At the rev-vdW-DF2 on r2SCAN+rVV10 geometries level, the reaction Si-N + CH3OH → Si-OCH3 + H-N of one molecule with one Si-N bond in a-SiN:H with 20 at.% H (Si44N62H26 model) (at one 1.79 Å bond picked for a low transition state and for a low product, with the attacked Si bonded to 1 H and 3 N, and the leaving N to 1 H and 2 Si at angles of 109° and 136° to the bond) (remark: the same calculation in r2SCAN+rVV10 missed its lab check on reaction energies; the glass is a bond-switching model; the molecule falls apart with next to no barrier; includes a lasting rearrangement of the glass) shows a product-state energy with the free molecule plus empty glass as the zero of energy (negative = more stable) of -0.98 eV.
At the rev-vdW-DF2 level, the step in which adsorbed AlH(CH3)2Cl and adsorbed Ir(CO)3 react to give adsorbed Al(CH3)2Cl and adsorbed IrH(CO)3 on Al/Ir-terminated IrAl(110) (remark: this method puts whole depositions too far uphill; a bond is so stretched that an adsorbate may be little more than its pieces) shows a reaction energy for separately adsorbed reactants and products of 0.52 eV.
According to r2SCAN+rVV10//rev-vdW-DF2, the decomposition of surface-bound CH3CH2I to surface-bound CH3CHI and hydrogen adatom on Ru(0001) (remark: not checked against measurements) has a reaction energy for separately adsorbed reactants and products of 1.46 eV.
At the r2SCAN+rVV10 level, the reaction NH3(g) → NH2* + H* (dissociative adsorption; NH2 goes to the Ga atom and H to the N atom) at two bonded surface atoms (bare Ga and bare N) on clean GaN(10-10), with one Sc atom in the nearest like top site that isn't bonded to the site (1.32 nm² cell) (remark: not checked against measurements) shows a ΔE_rxn from the separated reactants to the product of -2.84 eV.
According to r2SCAN on r2SCAN+rVV10 geometries, the reaction Si-CH3 + HCl → Si-Cl + CH4 of one molecule with one Si-CH3 bond in porous organosilicate glass (SiCOH) with two methyl groups to three Si (modelled as Si27C18O45H54) (at one 1.83 Å bond picked as typical, with the attacked Si bonded to 3 O and 1 C, and the leaving C to 3 H and 1 Si at angles of 110°, 111° and 111° to the bond) (remark: the same calculation in r2SCAN+rVV10 missed its lab check on reaction energies; the glass is a bond-switching model) has an E(reacted glass) + E(gas-phase by-product) − E(pristine glass) − E(gas-phase reactant) of -0.95 eV.
At the optB88-vdW//rev-vdW-DF2 level, dissociation of adsorbed BH2OC(CH3)(CHC(CH3)(O)) into acac* and BH2* on Ni(111) (acac: acetylacetonate) (remark: not checked against measurements) shows a reaction energy for separately adsorbed reactants and products of 0.28 eV.
According to r2SCAN+rVV10//rev-vdW-DF2, the decomposition of surface-bound CH3O to surface-bound HCHO and hydrogen adatom on Cu(111) (remark: not checked against measurements) has a reaction energy for separately adsorbed reactants and products of 0.90 eV.
At the rev-vdW-DF2 level, dissociation of adsorbed AlHCl2 into AlHCl* and Cl* on Al-terminated Al3Ta(110) (remark: this method puts whole depositions too far uphill) shows a reaction energy for separately adsorbed reactants and products of 0.58 eV.
According to HSE06-D3(BJ)//r2SCAN+rVV10, the reaction O-H* + Ru(tmm)(CO)3 → O-Ru(CO)3(tmm·H)* (Ru(tmm)(CO)3 = tricarbonyl(trimethylenemethane)ruthenium) at a full inhibitor layer of acetylacetone (enol) (bound by Hacac + OH* → C5H7O2* + H2O; 3.3 per nm²) on amorphous HfO2 surface with an OH density of 6.7 nm⁻² (1.19 nm² cell) (remark: not checked against measurements; a surface atom is drawn up, over an unknown barrier; one patch of a glass that a learned potential made) has an energy of the adsorbed products relative to the separated reactants of 2.01 eV.
According to r2SCAN+rVV10, the reaction APTES → SiC9H23NO3* (in which the surface's N-Si bond parts; APTES = (3-aminopropyl)triethoxysilane) on NH2/NH-terminated amorphous Si3N4 (4.3 NH2/nm², 4.3 NH/nm²) (1.16 nm² cell) (remark: not checked against measurements; its edge-sharing tetrahedra may be unusually reactive; one patch of a glass that a learned potential made; other bonds change too; the slab has a lower form) has a reaction energy with the products still adsorbed and the surface annealed, referenced to the separated reactants of -1.69 eV.
At the RPBE//rev-vdW-DF2 level, the reaction Rh(EtCp)(cod)* → Rh(cod)* + (EtCp)* on Rh(211) (cod: 1,5-cyclooctadiene) (remark: this method puts whole depositions too far uphill) shows a reaction energy for separately adsorbed reactants and products of -2.40 eV.
At the r2SCAN+rVV10//rev-vdW-DF2 level, the reaction cyclo[C(CH2CH3)CH2CH2CHCH]* → EtCpH* + H* on Si-terminated IrSi(011) (axes b < a < c) (EtCpH: 1-ethylcyclopentadiene) (remark: not checked against measurements) shows a reaction energy for separately adsorbed reactants and products of -0.09 eV.